We ran DD-r2SCAN on a substitutional Br impurity at the O site (Br_O) in β-gallium(III) oxide [C2/m, monoclinic] (O sublattice position coordinated by 3 Ga atoms, mean separation 1.91 Å, total spin magnetization 0 μB (charge state +3), 1 μB (charge state +2)) (remark: one charge is never the lowest (negative U); from an extrapolated curve; such values missed their lab check) and found that its Franck–Condon energy EFC in final charge state +3, from the ground-state geometry of initial charge state +2 is 2.68 eV.